Calculated properties

formula & case & method & remark & result \\
\hline
B(ads) on the Pt (111) facet & boron in the energetically favored site, area density 2.1 nm⁻² & rev-vdW-DF2 & - & height of B above the clean surface's top atoms 1.10 Å; distance from B to the nearest Pt 1.98 Å; Bader charge of B 0.81 e \\
substitutional B at the Al site 2.1 Å below the Al/Ni-terminated NiAl(110) surface & - & rev-vdW-DF2 & - & height of B above the clean surface's top atoms -2.19 Å; displacement of B from the lattice site 0.06 Å; distance from B to the nearest Ni 2.13 Å; Bader charge of B -0.15 e; largest displacement of a host atom 0.33 Å \\
interstitial boron just below the silicon-terminated (111) surface of CoSi2 & B areal density 2.0 nm⁻², energetically preferred site in the top 2.58 Å of the solid & rev-vdW-DF2 & metastable, as a structure with a displaced host atom lies over 1 eV lower & height of B above the clean surface's top atoms -1.90 Å; distance from B to the nearest Si 1.90 Å; distance from B to the nearest Co 2.02 Å; Bader charge of B -0.84 e \\
B in place of one Si atom in the top plane of the Si-terminated hexagonal MoSi2(10-11) surface & optimized geometry has B off its nominal site & rev-vdW-DF2 & metastable, as a structure with a displaced host atom lies lower & height of B above the clean surface's top atoms -0.23 Å; displacement of B from the lattice site 1.21 Å; distance from B to the nearest Si 1.99 Å; distance from B to the nearest Mo 2.10 Å; Bader charge of B -0.99 e; largest displacement of a host atom 0.25 Å \\
substitutional B on one Si site 4.4 Å below the Si-terminated C54-TiSi2(111) surface & indexed with a < b < c & rev-vdW-DF2 & the clean surface is partly reconstructed & height of B above the clean surface's top atoms -4.67 Å; displacement of B from the lattice site 0.29 Å; distance from B to the nearest Si 2.25 Å; distance from B to the nearest Ti 2.42 Å; Bader charge of B -0.89 e; largest displacement of a host atom 0.43 Å \\
subsurface B_i beneath Al/Sc-terminated Al3Sc(111) & B areal density 1.1 nm⁻², energetically preferred site in the top 2.15 Å of the solid & rev-vdW-DF2 & a host atom moved far off its site & height of B above the clean surface's top atoms -0.74 Å; distance from B to the nearest Al 2.14 Å; Bader charge of B -2.51 e \\
single B_Si defect 1.9 Å beneath the Si-terminated TaSi2(10-12) surface & optimized geometry has B off its nominal site & rev-vdW-DF2 & - & height of B above the clean surface's top atoms -1.04 Å; displacement of B from the lattice site 0.87 Å; distance from B to the nearest Si 2.05 Å; distance from B to the nearest Ta 2.33 Å; Bader charge of B -1.21 e; largest displacement of a host atom 0.09 Å \\
single B dopant replacing a host atom 2.5 Å under the Mo(111) surface & - & rev-vdW-DF2 & - & height of B above the clean surface's top atoms -3.15 Å; displacement of B from the lattice site 0.70 Å; distance from B to the nearest Mo 2.09 Å; Bader charge of B -0.68 e; largest displacement of a host atom 1.06 Å \\